DFT results

Q: What does DFT (LDA) give for 3-layer WS2 with AbA BcB AbA stacking (sites lettered from the bottom, anions in capitals, in an applied vertical field D/ε0, positive upward, atoms held fixed) (remark: not checked against measurements)?
A: The calculated band gap at -2 V/nm is 1.022 eV, the calculated band gap at -1 V/nm is 1.083 eV, the calculated band gap at -0.4 V/nm is 1.102 eV, the calculated band gap at 0 V/nm is 1.106 eV, the calculated band gap at 0.4 V/nm is 1.102 eV and the calculated band gap at 1 V/nm is 1.083 eV.